Relaxed structures from a DFT study of these cases:
- an O vacancy with added H near the interface of amorphous SiO2 on amorphous InGaZnO4
- an O vacancy near the interface of amorphous SiO2 on amorphous InGaZnO4

They can include metastable forms and reference structures, such as a clean host or a free molecule. Learned potentials proposed many of the starting structures, and made any amorphous part.

A periodic cell (Ga20HIn20O149Si35Zn20, charge -1), relaxed in HSE06:
245
Lattice="11 0 0 0 11 0 0 0 26.3236" pbc="T T T"
O 7.546 10.024 0.028
O 4.657 10.415 0
O 6.463 4.532 0.14
Si 9.18 9.997 0.173
O 6.72 1.84 0.34
O 0.902 7.593 0.439
O 9.792 0.459 0.607
Zn 8.685 2.061 0.598
O 1.636 2.47 0.593
O 4.338 3.013 0.55
Ga 6.207 0.116 0.714
Zn 0.111 5.743 0.675
In 5.343 6.314 0.737
H 3.331 7.398 0.673
O 2 10.469 0.79
O 9.195 5.977 1.171
O 9.661 8.963 1.323
In 0.716 0.807 1.572
O 6.385 7.867 1.719
Zn 2.915 3.495 1.792
Ga 0.482 8.518 2.097
O 8.971 3.136 2.17
O 0.885 4.767 2.209
In 8.368 7.474 2.282
O 4.417 5.47 2.426
O 6.322 10.944 2.532
Zn 5.276 9.153 2.81
Ga 10.579 3.62 2.885
O 2.154 8.163 2.919
O 0.564 10.209 3.087
O 0.294 1.964 3.217
O 6.024 2.899 3.17
O 10.482 7.356 3.241
O 3.82 10.456 3.164
O 3.168 2.495 3.385
Zn 3.528 6.914 3.547
Zn 7.819 2.424 3.55
Ga 5.609 4.625 3.626
In 4.878 1.191 3.652
O 7.156 5.668 3.905
Ga 2.297 9.803 3.884
Zn 0.69 5.923 3.952
O 8.012 8.649 4.035
O 5.031 7.933 4.342
Zn 7.322 10.42 4.266
O 8.577 0.866 4.465
O 10.323 4.462 4.554
In 10.738 0.613 4.72
O 2.37 6.111 4.886
In 9.847 8.261 5.014
Ga 2.642 2.237 5.102
Zn 6.762 7.305 5.061
O 1.897 0.556 5.215
O 5.711 10.825 5.344
O 4.878 4.752 5.357
In 8.436 4.938 5.455
O 7.352 3.159 5.645
O 2.636 9.039 5.596
O 4.467 2.102 5.667
O 10.783 9.853 5.835
Zn 4.769 9.039 5.936
O 8.606 6.911 6.049
O 0.195 7.017 6.124
O 1.973 3.581 6.19
Ga 3.233 5.03 6.193
O 10.324 1.87 6.365
Zn 10.993 3.697 6.373
Ga 1.912 7.554 6.435
In 8.172 1.404 6.559
Ga 5.651 3.518 6.614
Ga 4.791 0.71 6.905
O 6.236 7.891 6.987
O 8.276 10.402 7.147
In 2.039 10.499 7.145
O 9.55 4.758 7.341
O 3.041 6.423 7.372
Ga 10.04 6.63 7.558
O 4.3 10.045 7.575
O 6.19 1.672 7.65
O 6.662 4.858 7.657
Zn 10.132 9.861 7.689
O 3.034 1.244 7.754
O 4.097 3.937 7.811
Ga 7.57 8.844 7.818
O 1.651 8.637 8.143
Ga 2.587 2.896 8.327
O 9.272 8.172 8.326
Zn 10.536 1.707 8.419
Zn 5.792 6.575 8.407
O 0.454 0.022 8.481
O 8.651 2.246 8.463
Ga 8.017 3.985 8.607
O 0.75 3.26 8.697
O 0.407 6.173 8.809
In 2.36 6.952 9.338
Ga 6.577 1.421 9.498
O 4.415 7.609 9.514
O 6.888 9.229 9.494
Ga 10.878 4.638 9.618
Zn 4.856 4.067 9.735
In 4.74 9.611 9.652
O 6.637 3.267 9.905
O 9.029 4.806 9.947
Zn 1.02 9.617 9.972
O 5.028 0.597 10.064
O 3.192 2.915 10.161
O 6.408 6.161 10.413
O 3.589 5.499 10.524
O 7.748 0.755 10.755
In 8.396 9.729 10.797
O 2.849 10.083 10.799
O 10.377 10.323 10.831
In 3.256 1.076 11.109
O 1.462 7.928 11.062
Ga 8.033 5.812 11.197
O 0.626 4.906 11.296
Ga 4.856 6.704 11.287
O 9.888 2.447 11.435
Zn 2.455 4.202 11.447
In 7.852 2.649 11.746
O 9.095 7.218 11.656
Ga 10.706 0.843 11.857
O 1.391 1.558 12.048
O 4.814 8.435 12.078
In 0.21 6.854 12.312
O 5.85 2.484 12.387
O 7.704 4.603 12.548
Zn 10.678 3.789 12.602
In 2.764 8.867 12.708
O 7.642 9.472 12.707
O 4.674 5.679 13.046
O 3.725 1.149 13.172
O 2.574 4.136 13.409
O 2.285 6.819 13.361
O 10.036 10.995 13.415
Zn 8.595 7.913 13.46
Ga 5.843 9.188 13.492
Si 5.258 1.535 13.588
O 10.346 5.45 13.64
O 6.057 0.116 13.675
Zn 8.025 0.186 13.659
O 10.483 8.333 13.693
O 1.457 10.05 13.801
In 6.09 4.218 13.88
Si 3.224 5.591 13.856
In 2.022 2.083 14.05
O 8.357 2.073 13.981
O 10.977 2.673 14.159
Si 10.917 9.815 14.164
O 6.813 7.823 14.418
O 4.209 9.227 14.524
O 5.301 2.541 14.823
Si 9.578 2.52 14.967
Si 9.864 5.426 15.179
O 8.768 6.612 15.417
O 9.199 3.997 15.536
O 6.432 5.357 15.488
O 3.507 5.62 15.451
Si 7.134 6.756 15.616
O 10.383 9.97 15.709
O 2.168 2.018 16.032
O 0.142 5.685 16.118
Si 4.191 9.737 16.07
O 9.838 1.512 16.199
O 5.457 10.717 16.282
O 2.86 10.528 16.496
O 7.961 10.824 16.554
Si 9.576 10.99 16.666
Si 3.689 5.162 16.996
O 4.458 3.767 17.083
O 6.796 7.41 17.054
O 4.395 8.529 17.11
Si 2.574 0.987 17.167
Si 6.571 0.262 17.292
O 6.386 1.857 17.528
O 2.197 5.052 17.637
Si 0.67 5.57 17.622
O 4.571 6.159 17.926
Si 5.404 7.533 17.873
O 3.867 1.444 18.046
Si 5.007 2.586 18.008
O 10.036 10.74 18.186
O 1.415 0.812 18.274
O 0.605 7.065 18.256
O 10.703 4.598 18.483
O 6.476 10.561 18.742
Si 0.026 0.695 19.043
O 10.255 2.098 19.152
O 5.848 8.09 19.339
O 5.279 3.207 19.488
O 2.611 8.137 19.631
Si 10.401 3.588 19.704
Si 1.136 7.47 19.712
Si 5.933 9.617 19.919
O 4.408 9.938 20.377
O 0.277 0.125 20.526
O 9.047 3.96 20.511
O 3.072 4.234 20.532
O 0.16 8.523 20.45
O 1.218 6.141 20.608
Si 4.639 3.959 20.749
O 0.619 3.613 20.761
Si 3.341 8.852 20.894
O 5.304 5.42 21.022
Si 1.69 4.723 21.177
O 6.841 9.841 21.227
Si 0.614 9.794 21.357
O 2.19 9.642 21.709
O 4.003 7.683 21.805
O 4.8 3.062 22.078
Si 8.709 4.108 22.08
Si 4.967 6.456 22.216
O 8.547 5.677 22.396
O 7.36 3.344 22.492
O 6.187 0.993 22.678
O 6.358 7.077 22.72
Si 6.835 10.52 22.718
O 1.783 4.92 22.774
O 10.852 9.823 22.759
O 8.802 8.197 22.919
Si 6.036 2.553 22.982
O 9.942 3.589 22.976
O 8.4 10.745 23.13
Si 7.9 6.898 23.19
O 4.243 5.621 23.428
Si 9.446 9.572 23.476
O 6.064 9.634 23.784
Si 2.795 5.136 24.002
O 5.723 2.887 24.525
Si 10.377 3.483 24.527
O 0.575 2.395 24.589
O 2.8 3.727 24.806
O 7.801 6.698 24.788
O 2.334 6.359 24.976
O 2.778 0.923 25.063
O 9.751 9.521 25.06
O 10.66 4.916 25.247
O 2.764 9.042 25.197
Si 2.033 2.37 25.338
O 8.985 3.083 25.318
In 5.989 8.383 25.328
In 8.431 5.072 25.877
Si 2.309 7.662 25.946
Si 3.064 10.532 25.922
Si 5.73 3.074 26.147

A periodic cell (Ga20HIn20O149Si35Zn20, charge -2, net moment 1 μB), relaxed in HSE06:
245
Lattice="11 0 0 0 11 0 0 0 26.3236" pbc="T T T"
O 7.68 10.119 0.062
O 6.511 4.408 0.153
Si 9.288 10.096 0.206
O 6.851 1.784 0.356
O 0.902 7.698 0.418
O 4.428 2.769 0.486
Zn 8.793 2.049 0.597
O 1.734 2.648 0.644
In 5.235 6.215 0.618
H 3.341 7.693 0.631
Ga 6.266 0.08 0.701
O 9.964 0.516 0.679
Zn 0.092 5.843 0.689
O 2.129 10.62 0.844
O 9.157 6.052 1.143
O 9.685 9.015 1.35
In 0.894 0.959 1.664
O 6.278 7.758 1.693
Zn 3.237 3.522 1.812
Ga 0.44 8.544 2.113
O 8.932 3.155 2.182
In 8.293 7.561 2.175
O 0.729 4.883 2.265
O 4.268 5.251 2.498
O 6.269 10.864 2.524
Zn 5.214 9.039 2.753
Ga 10.514 3.675 2.919
O 2.077 8.088 2.965
O 0.596 10.243 3.089
O 5.96 2.817 3.216
O 10.413 7.397 3.248
O 3.805 10.334 3.223
O 0.263 2.031 3.297
O 3.09 2.306 3.313
Zn 7.776 2.377 3.501
Zn 3.462 6.803 3.53
In 4.837 1.086 3.66
Ga 5.551 4.548 3.678
Zn 0.627 5.973 3.95
Ga 2.259 9.728 3.91
O 7.067 5.589 3.967
O 7.92 8.599 4.015
Zn 7.268 10.384 4.233
O 4.947 7.851 4.341
O 8.525 0.833 4.45
O 10.245 4.474 4.612
In 10.692 0.586 4.707
O 2.299 6.091 4.94
Zn 6.686 7.253 5.035
In 9.752 8.226 5.017
Ga 2.581 2.193 5.057
O 1.838 0.522 5.261
O 4.804 4.686 5.404
O 5.684 10.786 5.365
In 8.36 4.906 5.492
O 2.58 9.002 5.635
O 4.386 2.045 5.674
O 7.284 3.121 5.688
O 10.692 9.825 5.82
Zn 4.72 9.001 5.91
O 8.538 6.888 6.086
O 1.918 3.522 6.178
Ga 3.162 4.977 6.218
O 0.128 7.017 6.154
Zn 10.934 3.662 6.345
O 10.256 1.836 6.369
Ga 1.865 7.498 6.438
In 8.11 1.363 6.545
Ga 5.59 3.461 6.644
Ga 4.733 0.666 6.91
O 6.177 7.858 6.986
O 8.214 10.377 7.174
In 1.989 10.464 7.165
O 9.492 4.728 7.382
O 2.978 6.369 7.406
Ga 9.982 6.608 7.577
O 4.263 9.997 7.575
O 6.12 1.642 7.662
O 6.598 4.823 7.691
Zn 10.074 9.833 7.677
O 2.998 1.179 7.834
O 4.033 3.885 7.839
Ga 7.515 8.804 7.816
O 1.612 8.608 8.18
Ga 2.535 2.84 8.35
Zn 10.475 1.677 8.405
Zn 5.742 6.538 8.399
O 9.218 8.151 8.355
O 8.582 2.202 8.469
O 0.389 10.988 8.487
Ga 7.978 3.955 8.611
O 0.705 3.217 8.712
O 0.352 6.152 8.835
In 2.321 6.917 9.353
Ga 6.551 1.391 9.495
O 4.383 7.571 9.522
O 6.847 9.195 9.5
Ga 10.84 4.603 9.622
In 4.704 9.58 9.641
Zn 4.815 4.026 9.739
O 6.597 3.235 9.92
O 8.994 4.739 9.981
Zn 0.983 9.578 9.967
O 5.015 0.556 10.094
O 3.152 2.88 10.188
O 6.397 6.142 10.428
O 3.567 5.466 10.543
O 7.726 0.73 10.755
In 8.368 9.711 10.777
O 2.82 10.048 10.805
O 10.357 10.279 10.864
In 3.234 1.038 11.115
O 1.442 7.895 11.082
Ga 8.015 5.779 11.211
O 0.602 4.872 11.301
Ga 4.841 6.675 11.286
O 9.868 2.401 11.456
Zn 2.43 4.173 11.465
In 7.832 2.626 11.735
O 9.092 7.172 11.672
Ga 10.692 0.803 11.879
O 1.375 1.514 12.072
O 4.801 8.405 12.079
In 0.196 6.82 12.324
O 5.838 2.47 12.399
Zn 10.652 3.76 12.603
O 7.701 4.57 12.567
In 2.753 8.836 12.703
O 7.64 9.451 12.703
O 4.671 5.652 13.054
O 3.714 1.124 13.181
O 2.57 4.112 13.428
O 2.281 6.793 13.37
Zn 8.592 7.897 13.454
Ga 5.845 9.162 13.474
O 10.032 10.966 13.451
Si 5.248 1.51 13.59
O 6.054 0.095 13.657
Zn 8.021 0.167 13.679
O 10.354 5.42 13.66
O 10.476 8.305 13.718
O 1.458 10.014 13.815
In 6.084 4.189 13.889
Si 3.224 5.567 13.863
O 8.355 2.055 14.008
In 2.015 2.06 14.064
O 10.976 2.661 14.164
Si 10.92 9.784 14.188
O 6.815 7.797 14.415
O 4.22 9.203 14.516
O 5.292 2.509 14.832
Si 9.583 2.508 14.979
Si 9.874 5.41 15.198
O 8.773 6.591 15.426
O 6.437 5.334 15.492
O 3.515 5.611 15.457
O 9.213 3.982 15.562
Si 7.14 6.732 15.614
O 10.416 9.951 15.743
O 2.155 1.998 16.052
O 0.15 5.689 16.135
Si 4.217 9.728 16.054
O 9.874 1.507 16.209
O 5.474 10.723 16.246
O 2.889 10.52 16.477
O 7.982 10.835 16.499
Si 9.595 10.989 16.67
Si 3.704 5.158 17.001
O 4.473 3.764 17.085
O 6.813 7.391 17.052
O 4.432 8.534 17.105
Si 2.591 0.963 17.172
Si 6.593 0.268 17.25
O 6.398 1.856 17.515
O 2.214 5.04 17.64
Si 0.698 5.593 17.636
O 4.581 6.163 17.925
Si 5.426 7.531 17.875
O 3.882 1.44 18.046
Si 5.023 2.584 18.013
O 0.685 7.099 18.241
O 10.017 10.765 18.205
O 1.45 0.717 18.284
O 10.723 4.658 18.522
O 6.525 10.538 18.678
Si 0.052 0.692 19.048
O 10.375 2.14 19.112
O 5.883 8.093 19.333
O 5.303 3.216 19.485
O 2.685 8.205 19.604
Si 10.453 3.611 19.722
Si 1.222 7.511 19.695
Si 6.016 9.626 19.894
O 0.232 8.55 20.429
O 4.505 9.984 20.376
O 0.26 0.147 20.545
O 9.075 3.893 20.513
O 3.101 4.216 20.534
O 1.328 6.184 20.589
Si 4.676 3.992 20.745
O 0.647 3.68 20.801
Si 3.406 8.921 20.876
O 5.308 5.474 20.972
O 6.994 9.874 21.14
Si 1.751 4.766 21.201
Si 0.656 9.816 21.357
O 2.246 9.722 21.664
O 4.042 7.745 21.79
O 4.872 3.136 22.091
Si 8.777 4.244 22.062
O 8.663 5.847 22.141
Si 5.029 6.522 22.174
O 6.477 1.171 22.376
O 7.394 3.611 22.572
O 6.432 7.173 22.601
Si 6.948 10.643 22.596
O 1.871 4.994 22.789
O 10.914 9.789 22.763
Si 6.157 2.633 22.933
O 9.99 3.757 23.003
Si 7.95 6.89 23.136
O 8.828 8.231 23.077
O 8.492 10.778 23.114
O 4.322 5.716 23.41
Si 9.516 9.609 23.529
O 5.994 9.926 23.623
Si 2.87 5.288 24.024
O 5.825 2.737 24.498
Si 10.466 3.595 24.543
O 0.708 2.564 24.581
O 7.777 6.414 24.636
O 2.907 3.916 24.888
O 2.378 6.564 24.908
In 5.633 8.509 25.032
O 2.814 1.075 25.062
O 2.684 9.246 25.134
O 9.887 9.647 25.095
O 9.117 3.083 25.334
O 10.709 5.017 25.276
Si 2.138 2.541 25.392
In 8.43 5.016 25.913
Si 2.302 7.847 25.915
Si 3.098 10.686 25.903
Si 5.83 2.959 26.118
O 4.694 10.499 26.248

A periodic cell (Ga20HIn20O149Si35Zn20, charge +2, net moment 1 μB), relaxed in HSE06:
245
Lattice="11 0 0 0 11 0 0 0 26.3236" pbc="T T T"
Si 8.951 9.859 0.111
O 4.91 10.173 0.117
O 8.224 0.329 0.306
O 1.091 7.594 0.278
O 6.007 1.961 0.351
In 4.528 5.336 0.366
O 7.649 8.905 0.432
O 5.287 7.265 0.51
Zn 8.819 2.123 0.574
Zn 0.117 5.777 0.7
Ga 6.313 0.254 0.793
O 9.146 6.034 0.832
O 2.112 10.304 0.949
O 2.349 2.419 1.071
O 10.03 9.391 1.215
H 5.432 7.529 1.434
Ga 0.833 8.824 1.836
In 8.74 7.66 1.945
O 8.839 3.038 2.213
O 0.686 4.679 2.241
In 1.9 0.92 2.416
O 4.182 5.036 2.381
O 6.245 10.917 2.544
Zn 2.488 3.976 2.717
O 2.296 8.192 2.861
Ga 10.437 3.49 2.963
O 10.642 7.458 2.986
O 5.891 2.738 3.217
Zn 5.032 9.472 3.161
O 0.725 10.23 3.244
O 0.257 1.898 3.287
O 3.518 10.742 3.306
Zn 3.493 6.795 3.406
Zn 7.724 2.356 3.627
O 5.165 7.688 3.634
O 2.978 2.383 3.729
Ga 5.503 4.466 3.672
O 8.046 8.523 3.695
O 6.992 5.498 3.942
Zn 0.492 5.913 3.98
In 4.91 1.155 4.065
Ga 2.262 9.607 4.112
Zn 7.439 10.308 4.077
O 2.36 5.552 4.399
O 8.545 0.789 4.493
O 10.174 4.407 4.58
In 10.678 0.543 4.779
Zn 6.725 7.3 4.799
In 9.848 8.192 4.817
O 5.704 10.372 5.001
O 4.74 4.501 5.387
O 1.786 0.445 5.501
Ga 2.583 2.084 5.511
In 8.248 4.887 5.518
O 7.252 3.035 5.637
O 2.825 8.832 5.659
O 10.706 9.717 5.811
O 0.237 6.905 5.941
O 8.589 6.913 5.871
O 4.358 1.823 6.029
Ga 3.08 4.985 6.03
Zn 4.812 9.147 6.217
O 10.262 1.799 6.445
O 1.884 3.545 6.415
Zn 10.863 3.645 6.386
In 8.129 1.354 6.604
Ga 1.797 7.603 6.59
Ga 5.584 3.441 6.745
O 6.171 7.87 6.888
O 2.94 6.333 7.23
O 8.178 10.368 7.179
O 9.46 4.746 7.314
Ga 9.983 6.591 7.429
In 1.972 10.496 7.364
O 6.657 4.858 7.58
O 6.191 1.702 7.705
Zn 10.029 9.79 7.657
O 4.135 10.139 7.741
Ga 4.503 0.946 7.826
Ga 7.497 8.791 7.833
O 4.11 3.862 7.979
O 2.704 1.339 8.13
O 1.541 8.6 8.14
O 9.194 8.076 8.233
Zn 5.671 6.522 8.351
Zn 10.471 1.685 8.541
O 8.568 2.23 8.537
Ga 2.426 3.114 8.476
O 0.288 10.932 8.563
Ga 7.955 4.011 8.658
O 0.382 6.168 8.685
O 0.589 3.295 8.84
In 2.274 6.955 9.375
O 4.323 7.606 9.405
Ga 6.726 1.482 9.52
O 6.847 9.189 9.533
Ga 10.762 4.746 9.65
O 4.95 0.713 9.782
In 4.737 9.572 9.845
O 6.634 3.316 9.949
Zn 4.822 4.053 9.89
O 8.934 4.95 9.918
Zn 0.854 9.686 10.128
O 3.103 3.024 10.286
O 6.27 6.121 10.392
O 3.435 5.567 10.548
O 2.804 10.133 10.787
O 7.634 0.722 10.883
In 8.305 9.692 10.944
O 10.244 10.393 10.944
O 1.346 7.997 11.044
In 3.087 1.138 11.065
Ga 7.911 5.862 11.215
O 0.488 5.038 11.322
Ga 4.753 6.71 11.285
O 9.754 2.537 11.466
Zn 2.299 4.288 11.513
O 8.948 7.306 11.675
In 7.746 2.646 11.889
Ga 10.544 0.934 11.952
O 1.249 1.618 12.036
O 4.768 8.511 11.954
O 5.695 2.523 12.32
In 0.112 6.951 12.366
Zn 10.538 3.903 12.633
O 7.604 4.655 12.57
In 2.68 8.939 12.717
O 7.58 9.514 12.864
O 4.555 5.722 13.02
O 3.582 1.166 13.105
O 2.194 6.897 13.323
O 2.437 4.198 13.44
O 9.905 0.08 13.511
Si 5.11 1.557 13.519
Zn 8.504 7.911 13.548
Ga 5.76 9.211 13.47
O 5.922 0.155 13.622
O 10.319 5.548 13.732
O 10.393 8.418 13.723
O 1.357 10.153 13.733
Si 3.105 5.652 13.841
Zn 7.89 0.204 13.944
In 5.949 4.24 13.867
In 1.893 2.106 14.046
O 8.221 2.143 14.049
O 10.847 2.736 14.142
Si 10.843 9.901 14.183
O 6.59 7.711 14.296
O 4.075 9.256 14.414
O 5.146 2.549 14.757
Si 9.474 2.61 14.998
Si 9.769 5.52 15.252
O 3.389 5.7 15.423
O 8.623 6.69 15.364
O 6.356 5.294 15.501
Si 6.971 6.735 15.545
O 9.114 4.084 15.571
O 10.445 10.064 15.764
O 1.984 2.01 16.028
Si 4.042 9.699 15.992
O 9.764 1.618 16.235
O 5.409 10.532 16.224
O 10.942 5.814 16.31
O 7.932 10.858 16.267
O 2.772 10.559 16.44
Si 9.537 0.075 16.629
O 4.354 3.731 16.895
Si 3.568 5.112 16.919
O 6.6 7.444 16.935
O 4.131 8.412 16.94
Si 6.549 0.203 17.116
Si 2.442 0.991 17.156
O 6.284 1.782 17.305
O 2.096 4.899 17.566
Si 0.606 5.488 17.73
Si 5.194 7.497 17.731
Si 4.943 2.565 17.811
O 4.428 6.095 17.875
O 3.769 1.467 17.978
O 9.828 10.853 18.188
O 1.295 0.774 18.285
O 0.696 6.878 18.548
O 10.69 4.468 18.595
O 6.671 10.515 18.567
Si 10.928 0.618 19.107
O 5.661 8.112 19.149
O 5.37 3.278 19.21
O 10.266 2.036 19.511
O 2.711 8.248 19.587
Si 5.964 9.61 19.684
Si 10.536 3.559 19.908
Si 1.437 7.298 19.895
O 4.493 10.195 20.091
O 0.16 10.785 20.462
Si 4.924 3.991 20.559
O 5.079 5.607 20.644
O 1.963 5.998 20.72
Si 3.477 9.117 20.723
O 0.858 3.604 20.829
O 0.438 8.171 20.815
O 3.372 3.695 20.852
O 9.353 4.122 20.891
O 6.865 9.508 21.01
Si 2.072 4.5 21.313
Si 0.741 9.645 21.424
O 4.353 8.076 21.608
O 2.342 9.832 21.625
O 5.82 3.397 21.753
Si 5.121 6.69 21.828
O 6.383 0.795 22.068
O 6.685 6.894 22.169
Si 6.949 10.314 22.407
Si 9.144 3.905 22.47
Si 6.556 2.282 22.612
O 8.528 10.497 22.738
O 8.096 2.728 22.771
O 0.023 9.707 22.867
O 2.156 4.715 22.95
O 9.027 7.918 23.016
O 10.514 3.558 23.236
O 8.56 5.28 23.21
O 4.335 6.127 23.169
Si 7.895 6.794 23.198
Si 9.534 9.428 23.374
Si 2.81 5.976 23.683
O 6.236 9.6 23.663
O 1.804 7.271 23.781
O 5.903 2.267 24.085
O 7.301 6.842 24.72
Si 10.95 3.663 24.794
O 1.18 2.604 25.048
O 9.558 9.645 24.978
O 0.336 5.123 25.262
O 3.051 8.922 25.312
O 3.074 0.752 25.382
O 3.036 6.134 25.384
Si 2.107 7.606 25.359
In 6.099 8.522 25.35
Si 5.505 2.876 25.479
O 3.878 3.242 25.51
O 9.503 3.324 25.595
In 8.191 5.094 25.639
Si 2.558 2.241 25.813
O 6.167 4.366 25.766
Si 3.267 10.318 26.136

A periodic cell (Ga20HIn20O149Si35Zn20, charge -3), relaxed in HSE06:
245
Lattice="11 0 0 0 11 0 0 0 26.3236" pbc="T T T"
O 6.581 4.315 0.138
O 7.754 10.143 0.089
Si 9.357 10.155 0.221
O 6.902 1.732 0.356
O 0.935 7.734 0.405
O 4.475 2.703 0.452
H 3.384 7.889 0.55
Zn 8.836 2.047 0.552
O 1.766 2.723 0.641
In 5.1 6.147 0.565
Ga 6.283 0.037 0.682
O 10.046 0.557 0.716
Zn 0.095 5.891 0.668
O 2.186 10.691 0.867
O 9.159 6.119 1.104
O 9.73 9.049 1.349
In 1.021 1.043 1.746
O 6.258 7.805 1.653
Zn 3.325 3.499 1.793
In 8.254 7.641 2.085
Ga 0.451 8.556 2.103
O 8.923 3.158 2.155
O 0.672 4.904 2.255
O 6.253 10.864 2.517
O 4.147 5.109 2.68
Zn 5.18 8.987 2.717
Ga 10.478 3.697 2.922
O 2.063 8.052 2.982
O 0.621 10.254 3.099
O 3.011 2.158 3.234
O 10.415 7.412 3.238
O 5.934 2.773 3.269
O 3.81 10.266 3.277
O 0.244 2.067 3.352
Zn 7.751 2.308 3.386
Zn 3.447 6.751 3.528
In 4.814 1.038 3.657
Ga 5.519 4.5 3.746
Zn 0.635 5.996 3.905
Ga 2.244 9.684 3.929
O 7.025 5.548 4.002
O 7.902 8.578 4.006
Zn 7.243 10.358 4.199
O 8.492 0.823 4.432
O 4.917 7.818 4.354
O 10.215 4.49 4.619
In 10.658 0.565 4.698
Ga 2.526 2.162 5.003
O 2.259 6.092 4.978
Zn 6.663 7.234 5.01
In 9.725 8.189 5.004
O 1.788 0.503 5.291
O 5.692 10.781 5.385
O 4.784 4.666 5.481
In 8.335 4.886 5.492
O 4.316 2.012 5.654
O 2.544 8.984 5.663
O 7.242 3.129 5.763
O 10.623 9.813 5.817
Zn 4.707 8.993 5.894
O 1.882 3.493 6.14
O 8.51 6.869 6.104
Ga 3.119 4.944 6.23
O 0.094 7.029 6.192
Zn 10.906 3.644 6.311
O 10.205 1.827 6.365
Ga 1.845 7.462 6.438
In 8.059 1.349 6.522
Ga 5.56 3.449 6.701
Ga 4.691 0.656 6.898
O 6.152 7.85 6.99
In 1.954 10.448 7.176
O 8.169 10.395 7.233
O 9.462 4.711 7.407
O 2.936 6.332 7.434
Ga 9.941 6.601 7.591
O 4.244 9.982 7.566
O 6.057 1.643 7.671
Zn 10.032 9.826 7.673
O 6.542 4.817 7.768
Ga 7.481 8.796 7.82
O 2.97 1.142 7.883
O 3.981 3.85 7.87
O 1.602 8.603 8.219
Zn 10.429 1.665 8.386
Ga 2.503 2.802 8.384
Zn 5.712 6.537 8.403
O 9.181 8.148 8.377
O 8.529 2.177 8.475
O 0.346 10.977 8.492
Ga 7.959 3.944 8.616
O 0.678 3.193 8.724
O 0.311 6.151 8.864
In 2.297 6.899 9.367
Ga 6.546 1.375 9.487
O 4.364 7.557 9.537
O 6.815 9.168 9.514
Ga 10.818 4.586 9.623
In 4.678 9.57 9.624
Zn 4.798 4.012 9.744
O 6.576 3.212 9.945
O 8.975 4.699 10.008
Zn 0.963 9.558 9.965
O 5.013 0.535 10.114
O 3.132 2.861 10.22
O 6.393 6.139 10.462
O 3.555 5.452 10.562
O 7.714 0.71 10.759
In 8.35 9.695 10.764
O 2.807 10.029 10.815
O 10.345 10.245 10.888
In 3.23 1.015 11.127
O 1.433 7.877 11.103
Ga 8.006 5.757 11.23
O 0.588 4.849 11.308
Ga 4.832 6.663 11.296
O 9.854 2.368 11.476
Zn 2.418 4.161 11.483
In 7.817 2.61 11.728
O 9.092 7.143 11.69
Ga 10.684 0.773 11.89
O 1.367 1.481 12.091
O 4.789 8.384 12.099
In 0.187 6.798 12.334
O 5.832 2.457 12.42
Zn 10.634 3.739 12.605
O 7.704 4.544 12.588
In 2.743 8.817 12.706
O 7.634 9.436 12.702
O 4.669 5.632 13.07
O 3.709 1.107 13.197
O 2.567 4.096 13.447
O 2.276 6.773 13.385
Zn 8.59 7.89 13.455
Ga 5.842 9.147 13.478
O 10.031 10.946 13.474
Si 5.243 1.493 13.606
O 6.053 0.08 13.659
Zn 8.021 0.152 13.684
O 10.355 5.399 13.671
O 10.472 8.285 13.74
O 1.458 9.989 13.836
In 6.081 4.169 13.901
Si 3.222 5.552 13.877
O 8.352 2.038 14.031
In 2.008 2.043 14.073
O 10.974 2.652 14.173
Si 10.92 9.764 14.208
O 6.821 7.788 14.428
O 4.222 9.19 14.528
O 5.287 2.49 14.85
Si 9.583 2.497 14.991
Si 9.881 5.396 15.21
O 8.78 6.575 15.439
O 6.441 5.322 15.499
O 3.519 5.608 15.469
O 9.218 3.969 15.582
Si 7.148 6.718 15.622
O 10.429 9.939 15.768
O 2.152 1.98 16.062
O 0.161 5.679 16.14
Si 4.228 9.723 16.06
O 9.893 1.502 16.221
O 5.477 10.733 16.231
O 2.897 10.506 16.494
O 7.992 10.839 16.479
Si 9.604 10.986 16.68
Si 3.715 5.156 17.012
O 4.483 3.762 17.09
O 6.83 7.372 17.064
O 4.464 8.537 17.113
Si 6.601 0.27 17.232
Si 2.596 0.951 17.185
O 6.406 1.856 17.509
O 2.225 5.027 17.648
Si 0.715 5.596 17.64
O 4.589 6.166 17.933
Si 5.447 7.529 17.889
O 3.889 1.437 18.049
Si 5.032 2.58 18.017
O 0.726 7.111 18.22
O 10.009 10.78 18.221
O 1.455 0.7 18.297
O 10.731 4.677 18.531
O 6.543 10.526 18.646
Si 0.056 0.697 19.063
O 10.406 2.158 19.121
O 5.915 8.095 19.34
O 5.318 3.211 19.484
O 2.729 8.236 19.577
Si 10.466 3.629 19.735
Si 1.274 7.526 19.673
Si 6.065 9.634 19.889
O 0.276 8.555 20.405
O 4.557 10.001 20.374
O 9.081 3.903 20.512
O 3.111 4.178 20.539
O 0.255 0.149 20.559
O 1.398 6.194 20.552
Si 4.691 3.988 20.749
O 0.655 3.716 20.815
O 5.3 5.483 20.942
Si 3.445 8.945 20.86
O 7.078 9.917 21.093
Si 1.783 4.782 21.206
Si 0.684 9.813 21.353
O 2.28 9.752 21.632
O 4.064 7.761 21.769
O 4.911 3.141 22.093
Si 8.803 4.321 22.054
O 8.742 5.93 22.069
Si 5.062 6.541 22.15
O 6.68 1.292 22.232
O 6.482 7.203 22.494
Si 7.037 10.741 22.53
O 7.396 3.758 22.585
O 1.911 5.044 22.784
O 10.957 9.739 22.761
Si 6.233 2.674 22.906
O 10.006 3.818 22.992
Si 7.972 6.907 23.102
O 8.579 10.815 23.071
O 8.827 8.262 23.154
O 4.363 5.742 23.388
Si 9.557 9.634 23.545
O 6.016 10.12 23.54
Si 2.908 5.359 24.026
O 5.893 2.655 24.468
Si 10.493 3.655 24.532
O 7.755 6.318 24.545
O 0.746 2.64 24.559
O 2.399 6.667 24.849
O 2.936 3.989 24.894
In 5.543 8.587 24.867
O 2.812 1.145 25.044
O 2.596 9.373 25.082
O 9.953 9.728 25.099
O 9.165 3.108 25.319
O 10.727 5.076 25.258
Si 2.163 2.613 25.388
In 8.419 5.028 25.916
Si 2.317 7.95 25.868
Si 3.1 10.759 25.885
Si 5.888 2.901 26.095
O 4.693 10.561 26.212
